Calculations on monoclinic CsHgI3 [C2/m] with r²SCAN+rVV10 yield a ρ_calc of 5.23 g cm⁻³, an energy relative to the most stable decomposition products of 8 meV/atom and a cohesive energy per atom of 2.09 eV atom⁻¹. Calculations on triclinic RbSb2Se4 [P-1] with r²SCAN+rVV10 yield a ρ_calc of 5.12 g cm⁻³, an energy relative to the most stable decomposition products of -15 meV/atom and a cohesive energy per atom of 3.05 eV atom⁻¹. Calculations on tetragonal ordered CdTe0.25Se0.25S0.5 [I-4] with r²SCAN+rVV10 yield a ρ_calc of 5.34 g cm⁻³, an energy relative to the most stable decomposition products of 16 meV/atom and a cohesive energy per atom of 2.77 eV atom⁻¹. With r²SCAN, we obtain for tetragonal TmAu2 [I4/mmm] a ρ_calc of 15.58 g cm⁻³, an energy relative to the most stable decomposition products of -82 meV/atom and a N(EF) of 0.32 per eV per atom. With r²SCAN+rVV10, we obtain for chalcopyrite silver aluminum telluride a ρ_calc of 5.36 g cm⁻³, an energy relative to the most stable decomposition products of -32 meV/atom and a cohesive energy per atom of 3.38 eV atom⁻¹. Calculations on monoclinic Sr2PdIn3 [Cm] with r²SCAN yield a ρ_calc of 6.25 g cm⁻³, an energy relative to the most stable decomposition products of 23 meV/atom and a N(EF) of 0.32 per eV per atom. Calculations on monoclinic NaLi2La7Fe2O16 [Cm] with r²SCAN yield a ρ_calc of 6.29 g cm⁻³, an energy relative to the most stable decomposition products of -11 meV/atom and a cohesive energy per atom of 6.10 eV atom⁻¹. With r²SCAN, we obtain for monoclinic gallium niobate [C2/m] a ρ_calc of 5.04 g cm⁻³, an energy relative to the most stable decomposition products of -11 meV/atom and a cohesive energy per atom of 6.00 eV atom⁻¹. With r²SCAN, we obtain for tetragonal Ti3Si2 [P4/mbm] a ρ_calc of 4.38 g cm⁻³, an energy relative to the most stable decomposition products of 13 meV/atom, a cohesive energy per atom of 5.46 eV atom⁻¹ and a N(EF) of 0.75 per eV per atom. Calculations on hexagonal Ti2Pd3Pt3 [P63/mmc] with r²SCAN yield a ρ_calc of 13.93 g cm⁻³, an energy relative to the most stable decomposition products of 15 meV/atom, a cohesive energy per atom of 5.65 eV atom⁻¹ and a N(EF) of 0.20 per eV per atom. Experiment gives BaCl2 (Pnma) a density of 3.82 g/cm³. Calculations on orthorhombic barium chloride [Pnma] with optB86b-vdW yield a ρ_calc of 4.01 g cm⁻³ and an energy relative to the most stable decomposition products of -2675 meV/atom. Calculations on trigonal Y3C2 [P-3m1] with optB86b-vdW yield a ρ_calc of 4.71 g cm⁻³, an energy relative to the most stable decomposition products of 10 meV/atom and a N(EF) of 0.45 per eV per atom. With r²SCAN+rVV10, we obtain for tetragonal AgInSiTe4 [I-4] a ρ_calc of 5.46 g cm⁻³, an energy relative to the most stable decomposition products of 20 meV/atom and a cohesive energy per atom of 3.17 eV atom⁻¹. With r²SCAN+rVV10, we obtain for orthorhombic Sn3Te2Se [Pnma] a ρ_calc of 6.24 g cm⁻³, an energy relative to the most stable decomposition products of 17 meV/atom and a cohesive energy per atom of 3.35 eV atom⁻¹. Calculations on HfTi2Ge [Cmcm] with r²SCAN yield a ρ_calc of 8.08 g cm⁻³, an energy relative to the most stable decomposition products of 55 meV/atom, a cohesive energy per atom of 5.41 eV atom⁻¹ and a N(EF) of 0.85 per eV per atom. With r²SCAN, we obtain for orthorhombic La2SbS5 [Pbam] a ρ_calc of 5.05 g cm⁻³, an energy relative to the most stable decomposition products of 10 meV/atom, a cohesive energy per atom of 4.81 eV atom⁻¹ and a N(EF) of 0.19 per eV per atom.